Formula, Space group, Method, Result
orthorhombic Ir2W, Pnma, r2SCAN, mean Bader basin volume (W) 12.4 Å³; mean Bader basin volume (Ir) 15.8 Å³
NpPo, R-3m, r²SCAN+rVV10, mean Bader basin volume (Np) 25.8 Å³; mean Bader basin volume (Po) 41.1 Å³
CsLiPuS3, P21/m, r²SCAN+rVV10, mean Bader basin volume (Cs) 37.7 Å³; mean Bader basin volume (Li) 3.4 Å³; mean Bader basin volume (Pu) 19.1 Å³; mean Bader basin volume (S) 34.0 Å³
Sr2Cu4InGe3, P-4m2, r2SCAN, mean Bader basin volume (Sr) 18.2 Å³; mean Bader basin volume (Cu) 16.7 Å³; mean Bader basin volume (In) 21.9 Å³; mean Bader basin volume (Ge) 22.2 Å³
trigonal Au4In2Sc3Zn2, P-3m1, r2SCAN, mean Bader basin volume (Sc) 11.6 Å³; mean Bader basin volume (Au) 27.4 Å³; mean Bader basin volume (Zn) 14.8 Å³; mean Bader basin volume (In) 22.3 Å³
cubic Cr2Te4Zn, Fd-3m, r²SCAN+rVV10, mean Bader basin volume (Zn) 17.2 Å³; mean Bader basin volume (Cr) 12.1 Å³; mean Bader basin volume (Te) 35.2 Å³
orthorhombic GaNb5Rh6, Immm, r2SCAN, mean Bader basin volume (Nb) 13.3 Å³; mean Bader basin volume (Rh) 17.6 Å³; mean Bader basin volume (Ga) 11.8 Å³
monoclinic Ba5Rh2, C2/c, r2SCAN, mean Bader basin volume (Ba) 37.7 Å³; mean Bader basin volume (Rh) 42.5 Å³
trigonal Cl6CuTl2V, P-3m1, r²SCAN+U+rVV10, mean Bader basin volume (Tl) 30.1 Å³; mean Bader basin volume (Cu) 11.1 Å³; mean Bader basin volume (V) 9.2 Å³; mean Bader basin volume (Cl) 25.9 Å³
LaNiO3, Pnma, r²SCAN+U, mean Bader basin volume (La) 17.0 Å³; mean Bader basin volume (Ni) 7.2 Å³; mean Bader basin volume (O) 10.9 Å³
monoclinic MgPdSn3, C2/m, r2SCAN, mean Bader basin volume (Mg) 7.6 Å³; mean Bader basin volume (Pd) 26.1 Å³; mean Bader basin volume (Sn) 28.3 Å³
rhombohedral Cl6Na2TlU, R3, r²SCAN+U, mean Bader basin volume (Na) 9.5 Å³; mean Bader basin volume (Tl) 33.4 Å³; mean Bader basin volume (U) 22.6 Å³; mean Bader basin volume (Cl) 35.9 Å³